Computed values

DFT (PBE) gives CsGaTeS [Cc] a formation energy of -0.90 eV per atom.
DFT (PBE) gives Nb2CO [R-3m] a formation energy of -1.20 eV per atom.
DFT (PBE) predicts that TiSi2TaC4 [P3m1] has a formation energy of -0.09 eV per atom.
SevenNet-0 (machine-learned potential) predicts that InGa3Al2As5N [Cm] has a formation energy of -0.26 eV per atom.